First-principles data

- BaLaMgO6Ru(100) slab (space group I-4, tetragonal), terminated by a half-occupied layer of O over a half-occupied layer of O and BaLaMgRuO2: r2SCAN computed gap at face 0.56 eV
- Nb2O7Ti(010) slab (space group Cm, monoclinic), terminated by Nb2O7Ti over Nb2O7Ti: r2SCAN computed gap at face 0.49 eV
- CMg2(110) slab (space group Fm-3m, cubic), terminated by CMg2 over CMg2: r2SCAN computed gap at face 1.11 eV
- monoclinic Ag2CO3(100) slab, terminated by 2 O over 2 Ag: r2SCAN computed gap at face 0.81 eV
- β-B4BaO7(001) slab, terminated by 4 O over BaB4O3: r2SCAN computed gap at face 5.33 eV
- Ca4Mn2O7 (space group Cmce), (100) surface, ending in 2 O over 2 Ca: r2SCAN+U computed gap at face 2.34 eV
- Ba2O17P6(001) slab (space group P2_1, monoclinic), terminated by a half-occupied layer of O over O, a half-occupied layer of P, O, O, a half-occupied layer of O and O: r2SCAN computed gap at face 4.50 eV
- AlFeLa2O6(10-11) slab (space group R-3, rhombohedral), terminated by O over a half-occupied layer of Al and LaO: r2SCAN+U computed gap at face 2.26 eV
- fibrous red P(001) slab, terminated by P over 3 P: r2SCAN+rVV10 computed gap at face 1.82 eV
- K2Ni(SO4)2·6H2O(10-2) slab (space group P2_1/c, monoclinic), terminated by a half-occupied layer of H over a half-occupied layer of H and H: r2SCAN+U computed gap at face 4.73 eV
- rock-salt PbPo(110) slab, terminated by a half-occupied layer of PbPo over PbPo: r2SCAN+rVV10 computed gap at face 0.57 eV
- LaP3Si(102) slab (space group P2_1/c, monoclinic), terminated by 0.5 P (out of SiP) over La, P, SiP0.5 (out of SiP) and P: r2SCAN computed gap at face 0.69 eV
- BaMg2P2(103) slab (space group I4/mmm, tetragonal), terminated by Mg over P: r2SCAN computed gap at face 1.06 eV
- Mg5Se4Te(100) slab (space group I-4m2, tetragonal), terminated by Mg5Se4Te over Mg5Se4Te: r2SCAN+rVV10 computed gap at face 2.30 eV
- 4H-CSi(11-20) slab (space group P6_3mc, hexagonal), terminated by CSi over CSi: r2SCAN computed gap at face 1.26 eV
- zircon-type AsO4Sc(110) slab, terminated by 2 O over ScAs: r2SCAN computed gap at face 4.41 eV
- Ba2CaO6Pd3(111) slab (space group Fmmm, orthorhombic), terminated by O over CaPdO: r2SCAN computed gap at face 1.15 eV
- Ba3P4(110) slab (space group Fdd2, orthorhombic), terminated by P over Ba: r2SCAN+rVV10 computed gap at face 0.52 eV
- rhombohedral CoF6Zr(01-12) slab, terminated by a half-occupied layer of F over 2 F and CoZr: r2SCAN+U computed gap at face 3.69 eV
- CdSe2Zn(001) slab (space group Pnma, orthorhombic), terminated by Se over Cd: r2SCAN+rVV10 computed gap at face 1.11 eV
- FeCr2Se4 (space group C2/m), (100) surface, ending in Cr over Se: r2SCAN computed gap at face 0.00 eV
- SnTa2O6 (space group C2/c), (110) surface, ending in half a plane of O over Ta, 2 O, Sn, O, O and O: r2SCAN computed gap at face 2.45 eV
- CaMnSn(001) slab (space group P4/nmm, tetragonal), terminated by Ca over Sn: r2SCAN computed gap at face 0.29 eV
- Bi2O21S6(001) slab (space group P-1, triclinic), terminated by O over O and S: r2SCAN computed gap at face 4.74 eV
- B2Fe(100) slab (space group Pnma, orthorhombic), terminated by 2 B over Fe: r2SCAN computed gap at face 0.00 eV
- O5S2Tb2Ti2(001) slab (space group I4/mmm, tetragonal), terminated by S over Tb: r2SCAN (remark: 4f levels left out) computed gap at face 1.08 eV
- oldhamite (CaS), (110) surface plane, terminated by CaS over CaS: r2SCAN computed gap at face 2.31 eV
- C28H28Cu2I2N6S2 (space group P-1), (01-1) surface, ending in 2 H (out of C2H2) over 2 C (out of C2H2) and C2H2: r2SCAN+rVV10 computed gap at face 1.46 eV
- BaO16Ti8(010) slab (space group P-1, triclinic), terminated by a half-occupied layer of Ba over 2 O: r2SCAN+U computed gap at face 0.61 eV
- BaC4O4(310) slab (space group I4/mcm, tetragonal), terminated by O (out of CO2) over a half-occupied layer of Ba, CO (out of CO2) and C: r2SCAN computed gap at face 2.39 eV
- Sn2SiS4 (space group P21/c), (110) surface, ending in Sn over S: r2SCAN+rVV10 computed gap at face 2.17 eV
- Sc2TeSe2 (space group Immm), (001) surface, ending in half a plane of Te over Sc: r2SCAN+rVV10 computed gap at face 0.90 eV